At the r2SCAN level, an In atom (bonded to 5 O and 1 H; to 6 O without the defect; 1.95 Å from the defect) at an O vacancy holding two H (charge +2; as one H on metal and a hydroxyl; the missing O was bonded to 4 In and 1 Zn; nearest metals Zn at 2.0 Å, In at 2.3 Å, In at 2.6 Å, In at 2.7 Å and In at 2.8 Å) in amorphous In-Zn-O with In:Zn = 5:1 (remark: not checked against measurements; a learned potential made the glass; without the cell's charged background, about 0.2 eV higher per unit of positive charge; with the core hole its sign may differ) shows an initial-state In 1s binding-energy shift (relative to its element's mean in the defect-free film) of 0.52 eV and an initial-state In 1s binding-energy shift (relative to the same atom without the defect) of 0.62 eV.

According to r2SCAN ΔSCF on r2SCAN+rVV10 geometries, a Si atom (in C3H9O3Si; bonded to 3 O, and to O of the surface) of the adsorbed product of the step O-H* + SiPh(OMe)3 → O-Si(OMe)3* + C6H6 on α-cristobalite SiO2(101) with 4.9 single silanols per nm² (coverage 0.61 per nm²) (remark: not checked against measurements; the product may have lower forms) has a core-level Si 2p3/2 binding-energy shift (relative to Si bonded to 3 O and C in gaseous SiPh(OMe)3) of 1.36 eV, an initial-state part of the Si 2p3/2 shift (relative to Si bonded to 3 O and C in gaseous SiPh(OMe)3) of 1.62 eV and a final-state (screening) part of the Si 2p3/2 shift (relative to Si bonded to 3 O and C in gaseous SiPh(OMe)3) of -0.26 eV.

At the RPBE ΔSCF on r2SCAN+rVV10 geometries level, a surface Ru atom (bonded to H, O and 9 Ru, and to O of the adsorbate; 1.0 Å below the adsorbate-free surface's top heavy atom) beside the adsorbed product of the step H2O → OH* + H* (H2O dissociates at a bond to H) on Ru(0001)-(2×2) with 0.25 ML of O in hcp sites (surface coverage 0.99 nm⁻²) (remark: the product may have lower forms) shows a core-level Ru 3d5/2 binding energy (from the Fermi level, calibrated to one measured line) of 280.23 eV and a core-level Ru 3d5/2 binding-energy shift (relative to the substrate's own line) of 0.24 eV.

According to r2SCAN+rVV10//rev-vdW-DF2, N2H4(ads) → 2 NH2(ads) on Mo(110) with 7.1 preadsorbed F atoms per nm² (surface cell area 1.12 nm²) (remark: the same calculation in rev-vdW-DF2 missed its lab check on clean surfaces' barriers; the layer rearranges into a higher form than its reference, and a lower one may exist; any barrier to entering the layer is left out) has an energy of the transition state relative to the gas-phase reactant of -1.48 eV.

At the r2SCAN+rVV10 level, the H2 + bare wurtzite ZnO(10-10) system (coverage 0.75 × 10¹⁴ cm⁻², molecular state) shows an adsorption energy (negative if bound) of -0.21 eV.

According to PBEsol on r2SCAN geometries, a Cu atom occupying a Ru lattice site in RuAl (ruthenium aluminide) in Pm-3m, #221 (rich limits from the elemental reference phases or the onset of spontaneous vacancy formation, neglecting secondary compound phases) (remark: not checked against measurements) has a solution energy (Ru-rich, Cu from bulk Cu) of 0.23 eV and a solution energy (Al-rich, Cu from bulk Cu) of -1.02 eV.

According to r2SCAN, interstitial H in a-InGaZnO4 at a reduced density of 5.53 g/cm³ (per-site values, averaged) (remark: a learned potential made the glass; not checked against measurements; some of its traps are shallow in r2SCAN, and may ionise in a larger cell) has an energy as a hydroxyl beside two trapped electrons less that as a hydride (charge -1) of -0.45 eV.

According to r2SCAN+rVV10, a t-HfO2 (112) slab in vacuum (P42/nmc, 8 cation layers) (O exchanged for NH on both surfaces at 1 per 36 Å² each, indexed to lattice parameters 3.6, 3.6 and 5.2 Å) (remark: not checked against measurements) has an energy of the crystal that it was cut from relative to the bulk monoclinic (P21/c) phase of 127.8 meV per cation.

According to DD-PBE0, (O2)_i in a-GaZnO (Ga:Zn = 1:5) (at a site beside a void where it rests at charge 0 as a triplet O2 molecule, with O bonded to Zn at 2.44 Å, and O bonded to Zn at 2.40 Å) (remark: a learned potential made the glass; not checked against measurements, and a related check on crystals missed; one site in one model) has a transition level below conduction band (0/-2) of 1.45 eV, a transition level below conduction band (0/-1) of 1.52 eV and a transition level below conduction band (-1/-2) of 1.38 eV.

At the PBEsol ΔSCF on r2SCAN+rVV10 geometries level, a surface O atom (bonded to 2 Ti, and to Hf of the adsorbate; level with the adsorbate-free surface's top heavy atom; one of 2 alike) beside the adsorbed product of the step HfCl4 → HfCl3* + Cl* on bare TiO2 rutile (110) surface (surface coverage 0.87 nm⁻²) (remark: its lab check passed, but had no case like this; the product may have lower forms) shows a core-level O 1s binding energy (from the vacuum level of the adsorbate-free surface, calibrated to one measured line) of 536.01 eV and a core-level O 1s binding-energy shift (relative to the substrate's own line) of -0.11 eV.

According to transition-state theory on HSE06-D3(BJ)//r2SCAN+rVV10, the reaction N-H* + HfCp2Cl2 → N-Hf(C5H5)2Cl* + HCl (HfCp2Cl2 = dichlorobis(cyclopentadienyl)hafnium) at a full inhibitor layer of acetic acid (bound by AcOH + NH2* → C2H3O2* + NH3; 4.3 per nm²) on non-crystalline Si3N4 with 4.3 surface NH2 and 4.3 surface NH per square nanometer (supercell area 1.16 nm², p_gas = 10 Pa) (remark: not checked against measurements; a higher saddle may lie on the way; a spectator ligand has slipped on or left its metal; its edge-sharing tetrahedra may be unusually reactive; one patch of a glass that a learned potential made; the slab has a lower form; with estimated vibrations) has a log10 of the rate constant of the reaction from the adsorbed state in s⁻¹ (250 °C) of -24.7.

According to PBEsol, interfacial B in the Rh(111)/bcc-Ta(110) coincidence-lattice supercell (1 solute per 0.75 nm², 6:5 surface unit cell match, twist angle 19.5°, Ta strain -0.4% and -2.4%) (remark: not checked against measurements; an idealized interface, with no sites tried inside the Ta) has a segregation energy from an interstitial site in bulk Rh (negative if bound) (most stable site) of -0.28 eV.

According to RPBE//rev-vdW-DF2, the deposition of TiSi(s) from TiCl4(g) and 3 SiH2Cl2(g), releasing 2 SiCl2(g) and 6 HCl(g) (remark: this method missed its lab check, putting depositions too far uphill) has an electronic reaction energy of 7.29 eV, a reaction free energy with each gas at 1 bar (200 °C) of 4.56 eV, a reaction free energy with each gas at 1 bar (300 °C) of 4.03 eV and a reaction free energy with each gas at 1 bar (400 °C) of 3.50 eV.

According to rev-vdW-DF2, solid Zn(tmeda)(C4H7)2 (C4H7 has SMILES [CH-]=C(C)C) (molecular solid crystallizing in P21/c, primitive cell containing 4 formula units) has a density of 1.217 g/cm³ and a lattice constant along the unique axis of 11.350 Å.

According to r2SCAN-D4//ωB97X-D3(BJ), the gas-phase dissociative electron attachment e⁻ + MoO2(Me-amd)2 → MoO2(Me-amd)⁻ + Me-amd (Me-amd: N,N'-dimethylacetamidinato) (remark: not checked against measurements) has a thermochemical threshold energy at 0 K of 1.86 eV.

At the PBEsol level, rock salt AlN with compensating vacancies on 4.17% of the cation sites and compensating vacancies on 4.17% of the N sites (no external stress, supercell composition Al46N46) (remark: the same calculation in HSE06 missed its lab check) shows a calculated band gap (counting any defect levels) of 1.26 eV.

According to optB86b-vdW on r2SCAN geometries, a Ni atom occupying a Ti lattice site in TiAl3 (titanium trialuminide) in I4/mmm, #139 (remark: not checked against measurements) has a solution energy (against bulk Ni and bulk Ti) of 1.22 eV.

At the rev-vdW-DF2 on r2SCAN+rVV10 geometries level, free-standing monolayer 1H-MoS2 with a 21.8°, S-S-bonded 5-7 tilt boundary and one adsorbed Pd atom (remark: the same calculation in r2SCAN+rVV10 missed its lab check) shows a binding energy (at its deepest site, against the free atom, positive if bound) of 3.89 eV, an energy relative to the free atom (at the transition state for passing through) of -2.79 eV, an energy relative to an adatom on the pristine sheet (at its deepest site) of -1.55 eV and an energy relative to an adatom on the pristine sheet (at the transition state for passing through) of -0.44 eV.

According to r2SCAN, Ag impurity at the fcc Cu Σ9[1-10](111)/(-1-15) asymmetric tilt grain boundary (substitutional at a Cu site 1.4 Å from the GB plane, one solute per 1.00 nm²) (remark: this method missed its lab check) has a segregation energy from a substitutional site in bulk Cu (negative if bound) of -0.30 eV.

At the one-shot HSE06 on r2SCAN+rVV10 orbitals and geometries level, a free-standing (010) film of 6 cation layers cut from polar orthorhombic (Pca21) ZrO2 (polar axis c, with 1 H2O taken up on each face per 27 Å² cell) (remark: not checked against measurements) shows an energy relative to the bulk monoclinic (P21/c) phase and free H2O at 0 K of 272.8 meV per cation and an energy of the crystal that it was cut from relative to the bulk monoclinic (P21/c) phase of 62.4 meV per cation.

According to r2SCAN+rVV10//rev-vdW-DF2, CH3C(CH3)NCHC on Si-terminated CoSi2(111) (remark: the same calculation in rev-vdW-DF2 missed its lab check) has a formation energy (against CH4(g), NH3(g) and H2(g)) of 5.84 eV.

At the RPBE//rev-vdW-DF2 level, Al(N(CH3)2)(CH3)2 adspecies on the (111) surface of Al/Sc-terminated Al3Sc (remark: the same calculation in rev-vdW-DF2 missed its lab check) shows an adsorption energy (negative if bound) of -0.40 eV and a formation energy (against Al(s), CH4(g), NH3(g) and H2(g)) of 3.00 eV.

According to CCSD(T)//PBE0-D3(BJ), the gas-phase reaction SnH3(SiH3) → SnH2(SiH3) + H has a bond dissociation enthalpy at 298 K of 311.2 kJ/mol.

According to ωB97M-V//ωB97X-D3(BJ) (ωB97X-V for some structures), the entrance-channel complex of the gas-phase Ru(C6H6) + CH3OH → RuH(C6H6)(CH3O) oxidative addition (on the triplet surface) (remark: not checked against measurements) has an enthalpy at 298 K relative to the separated reactants of -57.9 kJ/mol.

According to HSE06 (relaxed in HSE06), H interstitial in 2:1:1 (In:Ga:Zn) amorphous In-Ga-Zn oxide (remark: a learned potential made the glass; not checked against measurements) has a standard deviation over sites of the lowest single-hop barrier (charge +1, the proton moves to another O) of 0.28 eV.

According to r2SCAN+rVV10, one He atom on free-standing graphene with a ten-atom hole (two fused rings) whose 8 rim atoms each carry one H (at the transition state for permeation) has a deformation energy of the sheet of 0.00 eV and a net spin moment of 0.00 μB.

At the ωB97X-D3(BJ) level, gaseous iPr-amd⁺ (singlet, rearranged, cation of: the neutral radical of the N,N'-diisopropylacetamidinato ligand) shows a shortest C-H distance of 1.093 Å, a shortest C-C distance of 1.479 Å and a shortest C-N distance of 1.246 Å.

At the r2SCAN+rVV10 level, the reaction Zn(CH3)2(g) → ZnCH3* + CH3* (dissociative adsorption; ZnCH3 goes to the As atom and CH3 to the Ga atom) at two top atoms that surface each other across a trough (bare Ga and bare As) on clean GaAs(110) (1.35 nm² cell) shows a Bader charge of the reacting Ga atom at the transition state of 0.82 e, a Bader charge of the reacting As atom at the transition state of -0.77 e, a Bader charge of the reacting Zn atom at the transition state of 0.82 e and a Bader charge of the reacting C atom at the transition state of -0.56 e.

According to r2SCAN-D4//ωB97X-D3(BJ), HfF4 + Al(CH3)3 → Hf(CH3)F3 + Al(CH3)2F (gas-phase ligand exchange) (remark: not checked against measurements) has a reaction enthalpy at 298 K of 13.5 kJ/mol.

At the LAK with a full core hole on r2SCAN geometries level, an O atom (of a hydroxyl; neighbours In at 2.26 Å (which has 6 O), In at 2.28 Å (5 O), In at 2.33 Å (6 O); H at 0.980 Å; 0.98 Å from the defect) at interstitial H (charge +1; as a hydroxyl; nearest metals In at 2.7 Å, In at 2.7 Å, Ga at 2.8 Å, In at 2.8 Å and In at 2.9 Å) in amorphous In-Ga-O with In:Ga = 1:1 (remark: such values missed their lab check; a learned potential made the glass; includes a lasting rearrangement of the glass) shows a shift of the onset of the O K-edge absorption (relative to the same atom without the defect) of 2.15 eV and a shift of the centroid of the O K-edge absorption (relative to the same atom without the defect) of 0.71 eV.

According to HSE06-D3(BJ)//r2SCAN+rVV10, the reaction O-H* + Ru(EtCp)2 → O-Ru(EtCp)* + EtCpH (Ru(EtCp)2 = bis(ethylcyclopentadienyl)ruthenium) at a full inhibitor layer of trimethoxy(propyl)silane (bound by Si(nPr)(OMe)3 + H* → SiC5H13O2* + CH4O; 2.0 per nm²), less one molecule per cell, on a-WO3 surface (4.1 OH nm⁻²) representing the native oxide of tungsten (1.46 nm² supercell) (remark: not checked against measurements; from a constrained structure, not a true saddle; one patch of a glass that a learned potential made) has a transition-state energy (relative to the separated reactants) of -0.01 eV, an activation barrier (from the adsorbed state) of 1.16 eV and a shift of the transition-state energy by the inhibitor (inhibited less uninhibited surface, each at its best site) of 0.12 eV.

According to PBEsol on r2SCAN+rVV10 geometries, the Al(111)/wz-Al0.67Sc0.33N(0001)/Al(111) heterostructure under short-circuit conditions (8 cation planes thick, ordered alloy with zigzag chains of the rarer cation, fcc Al strained to fit the film, abrupt single-domain model, with 1/3 N removed for each outermost cation at its top interface, polarized away from the top interface) (remark: not checked against measurements) has an out-of-plane electric field in the film (negative if it opposes the polarization) of 1.7 MV/cm.